hexagonal InGaO3 (P63/mmc) was studied in DFT (LDA), where its electron band mass equals 0.19 m0. Within DFT (PBE), ScGaAlN3 (I4mm) (-3% uniaxial strain along [110]) (remark: doubtful) is found to have an electron band mass of 0.25 m0. MgHgI₄ (P4̄m2, no. 115) was studied in PBE+D3(BJ), where its electron band mass equals 0.33 m0. A 2D sheet of germanium(II) sulfide was studied in DFT (LDA), where its electron band mass equals 0.19 m0. CdInAlO₄ (Imma, no. 74) was studied in DFT (LDA), where its electron band mass equals 0.21 m0. A 2D sheet of Mo₂SSe₃ (in-plane εxx = εyy = +0.8%) was studied in DFT (LDA), where its electron band mass equals 0.56 m0. Sr₂HfSnO₆ (Fm3̄m, no. 225) was studied in mBJ, where its electron band mass equals 0.41 m0. Within DFT (PBE), Sc₃YB₂N₆ (Cm, no. 8) is found to have an electron band mass of 1.28 m0.